First-principles data

Q: What does r2SCAN on r2SCAN+rVV10 geometries give for a surface Hf atom (bonded to 6 O, and to N of the adsorbate; 1.1 Å below the adsorbate-free surface's top heavy atom) beside reacted Sn(NMe2)4 (turned into C8H25N4Sn (with H from the slab, on Hf and O)) on hydroxylated m-HfO2(001) at a bridging OH coverage of 7.6 nm⁻² (at a coverage of 0.95/nm²) (remark: other products may be lower)?
A: The Bader charge of Hf (ground state) is 2.63 e and the Bader charge of Hf (with the core hole, counting its charge) is 2.75 e.

Q: What does r²SCAN give for cleavage through a sheet of Hf on Ru sites in the (0001) plane of Ru (space group P63/mmc) (3.95 Hf per nm² or 1 per 4 primitive cells of the plane, neutral cell, cut between atomic planes 2.13 Å apart, with Hf in the crystal before cleaving)?
A: The Bader charge of Hf is 1.59 e, the shortest Hf-Ru distance is 2.704 Å and the expansion normal to the sheet is 0.11 Å.